## rhombohedral ZrHfC₂ (R3̄m, rhombohedral), spin-orbit: if heavy
the Boltzmann equation for a metal (on r2SCAN's electron-phonon coupling, with PBEsol's spin-orbit correction) results
intrinsic (phonon-limited) resistivity ρ at 300 K: 15.60 uOhm cm
electrical resistivity due to phonon scattering at 300 K in the direction of highest conductivity (r²SCAN plus any spin-orbit coupling correction): 15.58 uOhm cm
resistivity anisotropy ρ_max/ρ_min (r2SCAN, with any spin-orbit correction): 1.00
electron λ_mfp (300 K, r2SCAN, any SOC correction applied): 24.7 nm
Drude relaxation time at 300 K (r2SCAN, with any spin-orbit correction): 29.0 fs
r2SCAN square-wire resistivity ρ (w = 8 nm, T = 300 K, any SOC correction included): 58.9 uOhm cm

## Mo, spin-orbit: if heavy
phonons alone in r2SCAN, at 300 K results
intrinsic (phonon-limited) resistivity ρ at 300 K: 5.47 uOhm cm
300 K mean free path of conduction electrons: 13.1 nm
experimental value: resistivity 5.17 μΩ cm (273 K)

## Mn5Co6Ga (Cmmm)
phonons alone in PBEsol, with the spins held in order, at 300 K results
intrinsic (phonon-limited) resistivity ρ at 300 K: 33.76 uOhm cm

## Fe6Ga2B (Fm-3m)
phonons alone in PBEsol, with the spins held in order, at 300 K results
intrinsic (phonon-limited) resistivity ρ at 300 K: 37.82 uOhm cm